With GW (G0W0@r2SCAN), we obtain for Al₇P₃As₃Sb (R3m) (at the lattice parameters of Ga₇P₃As₃Sb) a theoretical direct band gap of 1.836 eV.